Computed values

MgCrVS4 (Imma) by r²SCAN → stiffness coefficient c$_{44}$ 17.6 GPa, stiffness coefficient c$_{55}$ 37.0 GPa, stiffness coefficient c$_{66}$ 16.8 GPa
NiPd$_5$Ga$_2$ (Pbam) by r²SCAN → bulk resistivity times mean free path along the axis where the product is largest 19.3 ×10⁻¹⁶ Ω m², degree of transport spin polarisation 38 %
Sr2CaPt4Ga3 (P-4m2) by r²SCAN → EFG tensor eigenvalue V$_{zz}$ for Sr 2.50 ×10²¹ V/m², EFG asymmetry (Sr) 0.95, Sr quadrupolar coupling constant C$_Q$ (absolute value) 18.5 MHz, highest NQR transition frequency for Sr 2.84 MHz, EFG tensor eigenvalue V$_{zz}$ for Ca 2.58 ×10²¹ V/m², EFG asymmetry (Ca) 0.00
Zr$_2$Ni$_2$Cu (Immm) by r²SCAN → bulk resistivity times mean free path along the axis where the product is largest 16.9 ×10⁻¹⁶ Ω m²
Zr2CuAs4 (P-4m2) by r²SCAN → 4p-projected electron count per As site in the occupied bands 3.7, E$_F$-referenced center of mass of the occupied As 4p partial DOS -3.88 eV
Ba$_3$(BO$_3$)(PO$_4$) (P6$_3$mc) by r²SCAN → conduction-band effective mass 0.71 mₑ
LaYAlSi (Amm2) by r²SCAN → real relative permittivity (n² − k²) at 633 nm 5.7, optical dielectric constant (imaginary part, 633 nm) 16
Ca$_3$Ag$_4$In$_4$ (Immm) by r²SCAN → real relative permittivity (n² − k²) at 633 nm -5.9, optical dielectric constant (imaginary part, 633 nm) 15
Ca$_2$Rh$_2$Sn (C2/c) by r²SCAN → EFG tensor eigenvalue V$_{zz}$ for Ca 3.01 ×10²¹ V/m², EFG asymmetry (Ca) 0.83, Ca quadrupolar coupling constant C$_Q$ (absolute value) 2.97 MHz, highest NQR transition frequency for Ca 0.589 MHz, EFG tensor eigenvalue V$_{zz}$ for Rh -4.69 ×10²¹ V/m², EFG asymmetry (Rh) 0.16
Ca$_3$AuSi$_3$ (C2/m) by r²SCAN → reflectance at a wavelength of 450 nm 44 %, reflectance at a wavelength of 550 nm 42 %, reflectance at a wavelength of 633 nm 41 %, reflectance at a wavelength of 650 nm 40 %
Zr$_6$CoPd (I4/mmm) by r²SCAN → net magnetic moment μ 0.10 μ_B/atom
LaScAg (P4/nmm) by r²SCAN → real relative permittivity (n² − k²) at 633 nm -6.1, optical dielectric constant (imaginary part, 633 nm) 22
Fr$_3$VCl$_6$·4H$_2$O (Immm) by r2SCAN+U → V local moment 1.54 Bohr magnetons
Hf$_4$GaC$_2$Bi (P$\bar{6}$m2) by r²SCAN → formation energy from the elements -0.74 eV per atom
Zr4BiAs2P (P-6m2) by r²SCAN → Im ε$_{inter}$ at ħω = 3 eV 11, Im ε$_{inter}$ at ħω = 5 eV 9.9
ZnAl2SeS3 (P1) by r²SCAN → conduction-band effective mass 0.38 mₑ